Task: estimate the DFT (r2SCAN) result for Rb2PaNp3O12 (P1).
Answer: calculated band gap 1.14 eV